Simulation summary

Crystal & Space group & Functional & Result \\
\hline
Cu$_2$CdGeSe$_2$S$_2$ & C2 & HSE06 & computed energy gap 1.20 eV \\
Ba$_2$ZnAs$_2$ & Ibam & r2SCAN+rVV10 & lattice thermal conductivity κ$_a$ at 300 K from r2SCAN BTE calculations 1.58 W m-1 K-1; b-axis lattice thermal conductivity at 300 K from the Boltzmann transport equation with r2SCAN 1.30 W m-1 K-1; κ$_L$,c(300 K) from DFT (r2SCAN) + phonon BTE 2.02 W m-1 K-1; phonon mean free path at 50% cumulative lattice thermal conductivity at 300 K (BTE, r2SCAN) 23.1 nm; κ$_L$ (avg., isotopically pure, 300 K, r2SCAN-BTE) 1.64 W m-1 K-1; four-phonon scattering fraction for heat-carrying modes at 300 K from the Boltzmann transport equation with r2SCAN 5.5 % \\